{"compound": "monoclinic hafnium oxide", "space_group": "P2_1/c", "system": "W interstitial, charge 0, atom: W with 6 O at 2.07 to 2.26 Å and 4 Hf at 2.60 to 2.83 Å, part of the defect", "method": "r²SCAN ΔSCF", "remark": "such values missed their lab check, which had only other elements; the ground state's spin is unsure", "W 4f core-level shift with respect to W_Hf in the +2 charge state [eV]": -6.25, "W 4f BE shift due to initial-state effects, relative to the W-on-Hf defect at q = +2 [eV]": -5.80, "final-state contribution to the W 4f core-level shift relative to W on the Hf site in charge state +2 [eV]": -0.45}
{"compound": "Ga-doped InP (F-43m, 3.1×10²⁰ cm⁻³, 1.56% of In sites substituted)", "system": "neutral dopants in a periodic supercell, lattice constants fixed at the undoped r2SCAN+rVV10 values, without SOC", "method": "r2SCAN meta-GGA", "remark": "not checked against measurements", "relative conduction band velocity at E_F assuming one electron per dopant (doped over undoped, with the dopant-array band-folding correction)": 1, "retained spectral weight (unfolded conduction band, at the level for 1 electron/dopant) [%]": 99, "relative Ga weight in conduction-band states at the one-electron-per-dopant filling level [%]": 1.8, "percentage contribution of the replaced atom to the undoped conduction band, at the level it would fill to if each dopant gave one electron [%]": 0.9}
{"compound": "HCOO adsorbed on (211)-oriented iridium after prior adsorption of 1.6 C₅H₅ groups per nm²", "system": "1.82 nm² surface supercell", "method": "rev-vdW-DF2", "remark": "this method missed its lab check on clean surfaces; the clean surface's cell may differ in width", "coverage-induced change in adsorption energy from the clean surface (positive if weaker) [eV]": 0.03}
{"compound": "baddeleyite (zirconia)", "system": "Ge at the Zr position paired with Ge at the Zr position, charge +1, spin 1/2, about Ci symmetry, nucleus: Zr with 7 O at 2.04 to 2.29 Å, 4.81 Å from the atom with the most spin, mean of 2 alike", "method": "r²SCAN on HSE06 geometries", "remark": "the isotropic part lacks core polarization; in a test radical the isotropic part was over 25% off the all-electron value", "⁹¹Zr anisotropic hyperfine coupling constant b (A∥ = a + 2b) [MHz]": -0.02}
{"compound": "amorphous TiSi2O6", "system": "reaction Si-O + H2O → Si-OH + H-O of one molecule with one Si-O bond, mean over 3 typical bonds", "method": "rev-vdW-DF2 on r²SCAN+rVV10 geometries", "remark": "the same calculation in r2SCAN+rVV10 missed its lab check on reaction energies; a learned potential made the glass; the search is unsure in glasses with a metal; at some sites the attacked bond doesn't fully break", "product-state energy with the free molecule plus empty glass as the zero of energy (negative = more stable) [eV]": 0.12}
{"compound": "supported Ag3 cluster on low-cristobalite SiO2(101) covered with OSiMe3 at 2.4 groups/nm² and OH at 2.4 groups/nm²", "system": "lowest-energy geometry found, no chemical reaction with the support", "method": "r²SCAN+rVV10", "remark": "this method missed its lab check; may include a change of the surface itself; an atom lies within the surface", "E_f/atom, referenced to the bulk metal [eV]": 1.75, "E_bind per atom, free-atom reference (positive = stable) [eV]": 1.42}
{"compound": "amorphous In-Ga-Zn oxide (In:Ga:Zn = 1:4:1)", "system": "Ga atom (neighbours O at 1.86, 1.87 and 1.88 Å; H at 1.58 Å; nearest metal Ga at 3.03 Å; 1.58 Å from the defect) at an O vacancy holding one H (charge -1; as H on metal; the missing O was bonded to 1 In and 2 Ga; nearest metals Ga at 1.8 Å, Ga at 2.0 Å, In at 2.5 Å, Zn at 3.3 Å and Ga at 3.4 Å)", "method": "LAK on r²SCAN geometries", "remark": "such values missed their lab check; a learned potential made the glass; it may ionize in a larger cell; metals trap two of the electrons, and in HSE06 such forms are almost never as stable as charge +1", "gallium-71 quadrupolar coupling C_Q [MHz]": 21.4, "quadrupolar asymmetry": 0.31}
{"compound": "amorphous HfOF2 model", "system": "reaction Hf* + 4 F* + CO(g) → Hf vacancy + HfF4(CO)(g) at a top Hf atom (originally bonded to 6 F), surface unit cell of 1.39 nm²", "method": "rev-vdW-DF2//r²SCAN+rVV10", "remark": "not checked against measurements; one site of one small amorphous model", "net reaction energy per atom removed [eV]": 1.97}
{"compound": "five-coordinate site of ScF3(100)", "system": "ligand transfer F* + SiBr4 → Br* + SiFBr3, which hands Br to a top Sc atom (originally bonded to 5 F), surface unit cell of 1.62 nm²", "method": "rev-vdW-DF2//r²SCAN+rVV10", "remark": "r2SCAN+rVV10 missed its lab check on barriers; a more strongly bound state lies off this path", "max_(i<j) (E_j − E_i) along the reaction path, including desorption [eV]": 0.26}
{"compound": "cubic tungsten mononitride", "space_group": "Pm-3m", "system": "C interstitial migration, on the way C takes a site of N and pushes that atom out, at the highest saddle for diffusion in three dimensions, C next to 1 N", "method": "r2SCAN meta-GGA", "minimum C-N distance [Å]": 1.38, "separation of the carbon atom from the closest ideal C-neighboring nitrogen lattice site [Å]": 1.43, "C jump distance [Å]": 2.00}
{"compound": "a-Al2O3-coated a-In3GaZn2O8", "system": "Ga atom (bonded to 4 O at 1.89 to 2.01 Å and 1 F at 1.95 Å; bonded to the added F; 1.1 Å into the amorphous In3GaZn2O8 from the interface) at an O vacancy with added 2 F (charge 0; 0.7 Å into the amorphous In3GaZn2O8 from the interface) in a stack", "method": "HSE06 ΔSCF", "remark": "atoms' shifts narrowly missed their lab check; one small model of the interface", "Ga 2p chemical shift relative to the same atom in the absence of the defect [eV]": 0.34}
{"compound": "clean (0001) surface of hexagonal La2O3", "system": "surface O atom (bonded to 3 La, and to Si of the adsorbate; 0.7 Å above the adsorbate-free surface's top heavy atom; one of 2 alike) beside reacted Si2Cl6 (split into Cl4Si2 (on La and O) and 2 × Cl (on La)), adsorbed at an areal density of 0.83/nm²", "method": "r²SCAN ΔSCF on r²SCAN+rVV10 geometries", "remark": "its lab check passed, but had no case like this; the substrate's O line converged slowly; other products may be lower; a little less sure, as it converged slowly", "oxygen 1s core-electron binding energy shift (ΔCEBE) from the same level in the substrate [eV]": 2.22, "core-hole screening contribution to the O 1s BE shift relative to the substrate signal [eV]": 0.76}
{"compound": "IrSi", "space_group": "Pnma", "system": "Ag on Ir's site", "method": "optB86b-vdW on r²SCAN geometries", "remark": "not checked against measurements", "solution energy of Ag relative to bulk Ag and bulk Ir [eV]": 1.31}
{"compound": "cleavage of the Ga–O bond of [Ga(OH)3-OSi(OH)3]⁻ (a cluster model for gallium silicate) by OH⁻ in water", "system": "3 additional explicit water molecules, 1 M etchant, hydrolysis", "method": "ωB97M-V/C-PCM//B3LYP-D4", "remark": "this method missed its lab check; the change with temperature is unreliable; continuum solvation is poor at so high a charge; the metal has fewer neighbors than in many solids, so may react far more easily than its film; the metal may hold too few waters; ωB97M-V's barriers on metals are below measured ones; forms with a further bridge, which can be much lower, were left out", "log10 of the reaction rate per bond in 1/s from the Eyring equation at 80 °C with 1 M etchant": 7.2}
{"compound": "atom of chlorine bound to the silicon-terminated (111) face of CoSi2 already covered with 10.8 hydrogen atoms per square nanometer", "system": "1.12 nm² surface supercell", "method": "optB88-vdW//rev-vdW-DF2", "remark": "the same calculation in rev-vdW-DF2 missed its lab check on clean surfaces", "binding energy to the surface (negative if bound) [eV]": -3.58, "coverage-induced change in adsorption energy from the clean surface (positive if weaker) [eV]": -0.42}
{"compound": "wurtzite AlN with 12.5% Ga and 12.5% La on the cation sublattice", "system": "stress-free, one Al36Ga6La6N48 SQS, homogeneous ferroelectric reversal along the path through the layered-hexagonal nonpolar reference", "method": "DFT (PBEsol)", "remark": "not checked against measurements", "switching barrier E_b [meV per formula unit]": 264.6, "E_reversed − E_initial (dopants fixed in place) [meV per formula unit]": 2.6, "P_sp (half the switching charge along c) [μC/cm²]": 124.5}
{"compound": "β-Si3N4(0001) with 6.0 NH2 and 6.0 NH per nm²", "system": "band of the N-H stretch of weakly hydrogen-bonded NH bonded to two Si (one mode per cell) at the reacting site after the step N-H* + SiCl4 → N-SiCl3* + HCl, 1.5 nm² cell", "method": "DFT (PBEsol)", "remark": "not checked against measurements; the product may have lower forms; rough, from few k-points", "in-plane IR intensity per cell (x + y) [km/mol]": 110}
{"compound": "Nb-substituted perovskite KTaO3 (1 Nb on Ta sites per 8 formula units)", "system": "stress σ = 0", "method": "HSE06 on r²SCAN+rVV10 geometries", "remark": "not checked against measurements", "relative energy ΔE referenced to 0.875 perovskite KTaO3 and 0.125 perovskite KNbO3 [meV per formula unit]": 6.6}
{"compound": "α-alumina", "space_group": "R-3c", "system": "La at the Al position paired with a native O interstitial, charge +1, spin 1/2, about C1 symmetry, nucleus: O with 1 O at 1.32 Å, 1 Al at 1.78 Å and 1 La at 2.56 Å, part of the defect and with the most spin", "method": "DD-PBE0 on HSE06 geometries", "¹⁷O isotropic hyperfine coupling constant [MHz]": -46.8, "electron–nuclear dipolar coupling constant T for ¹⁷O (A∥ = A_iso + 2T) [MHz]": -97.5, "¹⁷O nuclear quadrupole coupling e²Qq/h [MHz]": 15.4, "N↑ − N↓ in the atom's Voronoi cell [electrons]": 0.529}
{"compound": "gaseous La(NEtMe)2(OH)", "system": "name: bis(ethylmethylamido)(hydroxo)lanthanum", "method": "r²SCAN-D4//ωB97X-D3(BJ)", "remark": "not checked against measurements", "IE_v [eV]": 6.51, "adiabatic ionisation energy [eV]": 6.22, "vertical electron affinity [eV]": 0.33, "EA_adiab [eV]": 0.44, "first VDE of the corresponding monoanion [eV]": 0.58}
{"compound": "MgO", "space_group": "Fm-3m", "system": "Sc on Mg's site next to a vacancy of Mg, charge +2, spin 3/2, about C2v symmetry, nucleus: O with 6 Mg at 2.08 to 2.13 Å, 2.95 Å from the atom with the most spin, mean of 4 alike", "method": "HSE06 hybrid DFT", "¹⁷O isotropic hyperfine coupling constant [MHz]": -0.39, "electron–nuclear dipolar coupling constant T for ¹⁷O (A∥ = A_iso + 2T) [MHz]": -1.40, "¹⁷O nuclear quadrupole coupling e²Qq/h [MHz]": -0.54, "η_EFG": 0.67, "N↑ − N↓ in the atom's Voronoi cell [electrons]": 0.022, "p-projected spin magnetization within the atom's PAW sphere [electrons]": 0.021}
{"compound": "MgF2(110) slab", "system": "ligand transfer F* + Al(C2H5)3 → C2H5* + AlF(C2H5)2, which hands C2H5 to a top Mg atom (originally bonded to 5 F), surface unit cell of 1.58 nm²", "method": "r²SCAN+rVV10", "remark": "this method missed its lab check on barriers; a higher saddle may lie on the way; a lower path may exist", "energy barrier from the adsorbed state [eV]": 1.33, "E_TS − E_separated reactants [eV]": -0.59, "reverse barrier from the adsorbed products [eV]": 0.57, "max_(i<j) (E_j − E_i) along the reaction path, including desorption [eV]": 3.59}
{"compound": "aqueous-phase intermediate of the oxidation of Si(SiH3)(OH)2-SiH3, a silicon cluster model, at its Si-Si bond by the HO2⁻ anion", "system": "2 further explicit waters, etchant at 1 mol/L, multistep oxidation; at this point: adduct", "method": "B3LYP-D4/C-PCM", "d(Si–Si) for the bond to the leaving group [Å]": 2.364}
{"compound": "reaction chd* → cyclo[CH2CHCHCHCHCH]* + H* on Rh(111) precovered with 2.5 Me-amd per nm²", "system": "1.57 nm² cell, Me-amd: N,N'-dimethylacetamidinate, chd: 1,3-cyclohexadiene", "method": "harmonic transition-state theory on optB88-vdW//rev-vdW-DF2", "remark": "the same calculation in rev-vdW-DF2 missed its lab check on clean surfaces' barriers; may be too fast, as any rise to the separated fragments isn't counted", "200 °C forward rate constant, log10(k/s⁻¹)": 9.4, "300 °C forward rate constant, log10(k/s⁻¹)": 10.1, "400 °C forward rate constant, log10(k/s⁻¹)": 10.5}
{"compound": "In-Ga-Zn oxide (amorphous, 1:2:1 metal atomic ratio)", "system": "Ga atom (bonded to 5 O at 1.89 to 2.06 Å), quenched, defect-free, sample ID 8", "method": "HSE06 on r²SCAN geometries", "remark": "such values missed their lab check; a learned potential made the glass", "gallium-71 quadrupolar coupling C_Q [MHz]": 9.0}
{"compound": "(La, Ga) co-substituted perovskite BaTiO3 (4 La on Ba sites and 4 Ga on Ti sites per 8 formula units)", "system": "monoclinic Cc, single special quasirandom structure at zero stress, pseudocubic axes a ≤ b ≤ c", "method": "r²SCAN+rVV10", "remark": "not checked against measurements; includes local shifts around the defects", "mean Ti polar displacement ⟨u_a⟩ [Å]": 0.010, "site-averaged Ti polar displacement δ_b [Å]": 0.010, "mean polar off-centring of titanium along the c axis [Å]": 0.035, "polarization estimated from nominal ionic charges [μC/cm²]": 5.8}
{"compound": "the reactant complex of the gas-phase abstraction Mo((CH3)3CN)2Cl2 + CH3 → Mo(CH3C(CH2)(CH3)N)((CH3)3CN)Cl2 + CH4", "system": "doublet", "method": "r²SCAN-D4//ωB97X-D3(BJ)", "remark": "not checked against measurements", "relative enthalpy at 298 K (vs. separated reactants) [kJ mol⁻¹]": -4.8}
{"compound": "polar orthorhombic Hf0.25Zr0.75O2 (space group 29) with cation-site Sr at 6.25% and compensating O vacancies on 3.12% of the O sublattice", "system": "fully relaxed Zr23Hf7Sr2O62 supercell, one special quasi-random structure", "method": "DFT-LDA", "mean static k value at fixed strain": 24.1, "clamped static relative permittivity along a (long axis)": 21.2, "static dielectric constant along b at fixed strain": 24.6, "ε_cc(0) at fixed strain, c being the polar axis": 26.6}
{"compound": "Se-doped 2H-WS2 (P63/mmc, 6.25% of S sites substituted, 2.3×10²¹ cm⁻³)", "system": "layered bulk, periodic dopants (q = 0), undoped r2SCAN+rVV10 cell, w/o SOC", "method": "r²SCAN on r²SCAN+rVV10 geometries", "remark": "not checked against measurements", "calculated host bandgap before doping [eV]": 1.149, "calculated occupied–unoccupied gap of the doped cell on the sampled k-grid [eV]": 1.109}
{"compound": "Ga2O3 with an amorphous structure", "system": "O atom (bonded to 3 Ga; 3.91 Å from the defect) at interstitial H (charge -1; as a hydroxyl; nearest metals Ga at 2.4 Å, Ga at 2.4 Å, Ga at 2.5 Å, Ga at 3.0 Å and Ga at 3.2 Å)", "method": "r2SCAN meta-GGA", "remark": "such values missed their lab check; a learned potential made the glass; metals trap two of the electrons", "electric quadrupole coupling constant C_Q of the O-17 nucleus [MHz]": 5.34, "quadrupolar asymmetry": 0.47}
{"compound": "oxygen vacancy near the interface of silicon (110) with SiO2", "system": "5.0 Å into the amorphous SiO2 from interface 1, total charge 0, reaction: Si-Si + a free H atom → Si• + H-Si, or a bridge of H", "method": "HISS", "remark": "one path at one site in one model; not checked against measurements", "forward reaction barrier [eV]": 1.45, "reverse activation energy [eV]": 3.04, "reaction energy, ΔE [eV]": -1.59}
{"compound": "the product complex of the gas-phase ligand exchange WH(CH3)5 + AlH3 → WH2(CH3)4 + AlH2(CH3)", "system": "singlet", "method": "ωB97X-D3(BJ)", "bond order (Mayer) of the additional H···Al bonding interaction between the reactants": 0.36, "Hirshfeld partial charge summed over the first reactant's atoms [e]": -0.13}